Computed values

- an N vacancy near the interface of SiO2 on the polar faces of Al0.25Ga0.75N, 5.9 Å into the Al0.25Ga0.75N from interface 2, the N face, (000-1), of Al0.25Ga0.75N against SiO2, total charge +2, reaction: H in the N vacancy → the vacancy + H on a nearby anion: r²SCAN + transition-state theory with a kT/h prefactor (remark: one path at one site in one model; the products have a lower arrangement; not checked against measurements) log10 kr (s⁻¹, ZPE-corrected, T = 125 °C) 6.0, log10 kr (s⁻¹, ZPE-corrected, T = 400 °C) 9.0
- SiO2 on Si0.5Ge0.5(001) with the in-plane lattice parameter of the Si0.5Ge0.5 fixed to that of Si, Si dangling bond (backed by two Si and one Ge, a model of the Pb1 centre) near the interface, 1.0 Å into the Si0.5Ge0.5 from interface 1, total charge 0, reaction: Si• + H2O → Si-OH + H: HISS + transition-state theory with a kT/h prefactor (remark: one path at one site in one model; the bonds that change differ from those named; the released atom ends up bonded, not free; an end point may not be fully relaxed; the products have a lower arrangement; the end differs between HSE06 and r2SCAN; not checked against measurements) log10 kr (s⁻¹, ZPE-corrected, T = 125 °C) -3.4, log10 kr (s⁻¹, ZPE-corrected, T = 400 °C) 3.5
- SiO2 on a Si(001) substrate, Si dangling bond (backed by three Si, a centre of the Pb family) near the interface, 0.9 Å into the Si from interface 1, total charge 0, reaction: Si-F + H2O → Si-OH + HF: HSE06 + transition-state theory with a kT/h prefactor (remark: one path at one site in one model; the products have a lower arrangement; not checked against measurements) log10 kr (s⁻¹, ZPE-corrected, T = 125 °C) 3.4, log10 kr (s⁻¹, ZPE-corrected, T = 400 °C) 7.5
- GeO2/Ge(001) interface with a nearby oxygen vacancy, 1.9 Å into the amorphous GeO2 from interface 1, total charge +1, reaction: Ge-H-Ge → Ge-Ge + H on a nearby anion: HSE06 + transition-state theory with a kT/h prefactor (remark: one path at one site in one model; the products have a lower arrangement; not checked against measurements) log10 kr (s⁻¹, ZPE-corrected, T = 125 °C) -15.6, log10 kr (s⁻¹, ZPE-corrected, T = 400 °C) -3.7
- regular As-As bond near the Al2O3/As-terminated GaAs(001) interface, 1.5 Å into the GaAs from interface 2, the lower As-terminated (001) face of GaAs against Al2O3, total charge 0, reaction: As-As + H2O → As-OH + H-As: HISS + transition-state theory with a kT/h prefactor (remark: one path at one site in one model; may include a change elsewhere in the stack; not checked against measurements) log10 kr (s⁻¹, ZPE-corrected, T = 125 °C) -7.9, log10 kr (s⁻¹, ZPE-corrected, T = 400 °C) 0.8
- threefold-coordinated Si atom bonded to two Si and one O, close to the HfO2/Si(001) interface, 0.4 Å into the Si from interface 1, the upper (001) face of Si against HfO2, total charge 0, reaction: Si-H + H2O → Si-OH + H2: HISS + transition-state theory with a kT/h prefactor (remark: one path at one site in one model; not checked against measurements) log10 kr (s⁻¹, ZPE-corrected, T = 125 °C) -14.7, log10 kr (s⁻¹, ZPE-corrected, T = 400 °C) -3.2
- a Ge dangling bond (backed by three Ge) near the interface of HfO2 on Ge(001), 0.7 Å into the Ge from interface 2, the lower (001) face of Ge against HfO2, total charge +1, reaction: Ge-H → bare Ge + H in a nearby bond: HSE06 + transition-state theory with a kT/h prefactor (remark: one path at one site in one model; an end point may not be fully relaxed; the path dips below its end; a carrier stays in the bands, so the reacting atoms have another charge; not checked against measurements) log10 kr (s⁻¹, ZPE-corrected, T = 125 °C) 9.3, log10 kr (s⁻¹, ZPE-corrected, T = 400 °C) 11.0
- model 3 of an O vacancy near the interface of SiO2 on polar 4H-SiC faces, 1.9 Å into the amorphous SiO2 from interface 1, the Si face, (0001), of 4H-SiC against SiO2, total charge 0, reaction: Si-Si + H2 → Si-H + H-Si: HSE06 + transition-state theory with a kT/h prefactor (remark: one path at one site in one model; not checked against measurements) log10 kr (s⁻¹, ZPE-corrected, T = 125 °C) -19.1, log10 kr (s⁻¹, ZPE-corrected, T = 400 °C) -5.8
- vacant O site near the interface of orthorhombic-phase Hf0.5Zr0.5O2(100) on amorphous Al2O3, 0.8 Å into the orthorhombic Hf0.5Zr0.5O2 from interface 1, total charge +1, reaction: H in the O vacancy → the vacancy + H on a nearby anion: HISS + transition-state theory with a kT/h prefactor (remark: one path at one site in one model; a higher saddle may be missing; the products have a lower arrangement; not checked against measurements) log10 kr (s⁻¹, ZPE-corrected, T = 125 °C) 5.9, log10 kr (s⁻¹, ZPE-corrected, T = 400 °C) 9.0
- an O vacancy near the interface of Al2O3 on 4H-SiC(0001), 5.4 Å into the amorphous Al2O3 from interface 1, the Si face, (0001), of 4H-SiC against Al2O3, total charge +1, reaction: H in the O vacancy → the vacancy + H on a nearby anion: HSE06 + transition-state theory with a kT/h prefactor (remark: one path at one site in one model; the products have a lower arrangement; not checked against measurements) log10 kr (s⁻¹, ZPE-corrected, T = 125 °C) -2.6, log10 kr (s⁻¹, ZPE-corrected, T = 400 °C) 4.0
- an O vacancy near the interface of Si4O5N2 on Si(001), 4.7 Å into the amorphous Si4O5N2 from interface 1, total charge 0, reaction: among the atoms of Si-Si + HF, a step that breaks F-H and forms Si-H and Si-F: HSE06 + transition-state theory with a kT/h prefactor (remark: one path at one site in one model; a more direct path may be much lower; the products have a lower arrangement; not checked against measurements) log10 kr (s⁻¹, ZPE-corrected, T = 125 °C) -39.3, log10 kr (s⁻¹, ZPE-corrected, T = 400 °C) -17.8
- an O vacancy near the interface of Al2SiO5 on GaN(0001), 2.4 Å into the amorphous Al2SiO5 from interface 1, the Ga face, (0001), of GaN against Al2SiO5, total charge 0, reaction: Si-Si + H2 → Si-H + H-Si: HSE06 + transition-state theory with a kT/h prefactor (remark: one path at one site in one model; not checked against measurements) log10 kr (s⁻¹, ZPE-corrected, T = 125 °C) -18.8, log10 kr (s⁻¹, ZPE-corrected, T = 400 °C) -5.6